First-principles data

According to PBEsol+DMFT, a neutral cobalt-on-tin antisite (Co(Sn)) in intermetallic Zr3CoAl3Sn2 in P31m, #157 (27-atom cell) has a largest lasting moment of a d shell in the paramagnet of 0.355 μB and a largest instantaneous moment of a d shell of 1.512 μB. At the PBEsol+DMFT level, titanium manganese antimonide (TiMnSb) in P4/nmm, #129 shows a largest lasting moment of a d shell in the paramagnet of 0.315 μB, a largest instantaneous moment of a d shell of 1.966 μB and a mass enhancement of the quasiparticles of 1.375. According to PBEsol+DMFT, LaFeRuGe2 in I-4m2 has a largest lasting moment of a d shell in the paramagnet of 0.601 μB and a largest instantaneous moment of a d shell of 1.870 μB. At the PBEsol+DMFT level, CaMnCl4 in P2/m shows a largest lasting moment of a d shell in the paramagnet of 4.877 μB and a largest instantaneous moment of a d shell of 4.889 μB. According to PBEsol+DMFT, Ti8N3O in C2/m has a largest lasting moment of a d shell in the paramagnet of 0.128 μB and a largest instantaneous moment of a d shell of 1.553 μB. According to PBEsol+DMFT, substitutional fluorine on the oxygen site (F(O)) (site 3 of 5) in zinc molybdenum oxide (ZnMoO4) in C2/m, #12 (1 in 16) has a largest lasting moment of a d shell in the paramagnet of 0.807 μB and a largest instantaneous moment of a d shell of 1.629 μB. According to PBEsol+DMFT, substitutional bromine on the oxygen site (Br(O)) in cubic BaMoO3 (1 in 24) has a largest lasting moment of a d shell in the paramagnet of 1.039 μB and a largest instantaneous moment of a d shell of 1.967 μB. At the PBEsol+DMFT level, Fe4CoPd2Ni in P4/mmm shows a largest lasting moment of a d shell in the paramagnet of 2.371 μB and a largest instantaneous moment of a d shell of 2.666 μB. According to PBEsol+DMFT, intermetallic Co7Ga in Fm-3m, #225 has a largest lasting moment of a d shell in the paramagnet of 0.799 μB and a largest instantaneous moment of a d shell of 1.663 μB. According to PBEsol+DMFT, intermetallic Ti2Co4Al3 in P-3m1, #164 has a largest lasting moment of a d shell in the paramagnet of 0.341 μB and a largest instantaneous moment of a d shell of 1.592 μB. At the PBEsol+DMFT level, a (100)-oriented surface of yttrium cobalt phosphide (YCo2P2) in P4/nmm, #129 (7.7 Å film) shows a largest lasting moment of a d shell in the paramagnet of 0.267 μB, a largest instantaneous moment of a d shell of 1.406 μB and a mass enhancement of the quasiparticles of 1.364. At the PBEsol+DMFT level, the (11-20) surface of IrCo4Ag3 in P3m1 (4.0 Å film) shows a largest lasting moment of a d shell in the paramagnet of 1.657 μB, a largest instantaneous moment of a d shell of 1.903 μB and a mass enhancement of the quasiparticles of 4.997. At the PBEsol+DMFT level, a neutral manganese-on-zinc antisite (Mn(Zn)) in intermetallic TaMn4Zn in F-43m, #216 (24-atom cell) shows a largest lasting moment of a d shell in the paramagnet of 2.726 μB and a largest instantaneous moment of a d shell of 3.147 μB. At the PBEsol+DMFT level, A15 Mo3Ir shows a largest lasting moment of a d shell in the paramagnet of 0.122 μB and a largest instantaneous moment of a d shell of 1.768 μB. At the PBEsol+DMFT level, substitutional antimony on the selenium site (Sb(Se)) (site 7 of 7) in Mo3VSe7Te in P3m1, #156 (3.57% Sb) shows a largest lasting moment of a d shell in the paramagnet of 0.705 μB and a largest instantaneous moment of a d shell of 1.924 μB. According to PBEsol+DMFT, intermetallic FePtCu in Imm2, #44 has a largest lasting moment of a d shell in the paramagnet of 2.648 μB and a largest instantaneous moment of a d shell of 2.837 μB.